Calculated properties

## Co1 P1 Ti1 (001) surface (space group Pnma, orthorhombic), 13.5 Å film
HISS results
remark: doubtful: it includes the strain energy of another functional's geometry
E_surf: 3.09 J/m2

## S1 Sc1 Se1 (100) surface (space group P21, monoclinic), 7.4 Å film
r2SCAN results
remark: doubtful: differences from other cells or methods may come from unequal k-meshes, smearings or other settings
E_surf: 0.54 J/m2

## Mo3 Ta1 Ti1 (010) surface (space group Fmm2, orthorhombic), 9.1 Å film
r2SCAN results
E_surf: 2.62 J/m2

## Ni2 Si2 Y3 (010) surface (space group Immm, orthorhombic), 4.1 Å film
r2SCAN results
E_surf: 1.49 J/m2

## YbBr2 (space group Pnnm), (010) surface, 10.1 Å film
SevenNet-l3i5 (machine-learned potential) results
remark: doubtful
E_surf: 0.21 J/m2

## Fe2 Mn1 Ni1 (110) surface (space group P4mm, tetragonal), 5.2 Å film
HISS results
remark: doubtful: it includes the strain energy of another functional's geometry
E_surf: 0.13 J/m2

## PdAg (space group P-6m2), (11-20) surface, 7.0 Å film
r2SCAN results
E_surf: 1.42 J/m2

## Mg2Ga (space group P63/mmc), (0001) surface, 14.4 Å film
r²SCAN+D4 results
E_surf: 0.64 J/m2

## Ag1 Cu3 (110) surface (space group P4/mmm, tetragonal), 7.6 Å film
PBEsol results
E_surf: 1.48 J/m2

## Ni3 Si4 (10-11) surface (space group R-3m, rhombohedral), 9.3 Å film
r²SCAN+rVV10 results
remark: doubtful: it includes the strain energy of another functional's geometry
E_surf: 1.77 J/m2

## CaAu2Si2 (space group I4/mmm), (100) surface, 6.5 Å film
HSE12+SOC results
remark: doubtful: it includes the strain energy of another functional's geometry
E_surf: 1.01 J/m2

## Al1 Mg1 Ni1 Ru1 (110) surface (space group F-43m, cubic), 12.6 Å film
r2SCAN results
E_surf: 2.01 J/m2

## C1 N3 Ti6 (100) surface (space group P21/m, monoclinic), 8.0 Å film
r²SCAN+rVV10 results
remark: doubtful: it includes the strain energy of another functional's geometry
E_surf: 2.86 J/m2

## Ag2 Cd1 Ge1 Se3 Te1 (010) surface (space group Cm, monoclinic), 16.8 Å film
HISS results
remark: doubtful: it includes the strain energy of another functional's geometry
E_surf: 0.33 J/m2

## C1 Mn6 N2 (11-20) surface (space group P-31m, trigonal), 4.7 Å film
MACE-MPA-0 (machine-learned potential) results
E_surf: 1.75 J/m2

## Pb6STe5 (space group P-3m1), (10-10) surface, 11.7 Å film
r2SCAN results
E_surf: 0.36 J/m2